## hydroxylated m-HfO2(001) at a bridging OH coverage of 7.6 nm⁻², F atom (bonded to Hf of the surface) of reacted F2 (split into 2 × F (on Hf)), coverage = 0.95/nm2
PBEsol ΔSCF on r2SCAN+rVV10 geometries results
remark: its lab check passed, but had no case like this; other products may be lower
core-level F 1s binding energy (from the vacuum level of the adsorbate-free surface, calibrated to one measured line): 688.63 eV